PBEsol predicts that HfGe3O8 (space group Immm) has a volume of 10.3 Å³ per atom.